ScTi2NbN4 [P2/m]
functional: r²SCAN
B0: 282 GPa